Calculated properties

Q: What does r²SCAN give for RhSi(010) (MnP structure type) with a single F atom adsorbed per surface supercell (simulation cell covering 142 Å² of surface)?
A: The avg. Si-F bond length, deposit–substrate is 1.61 Å.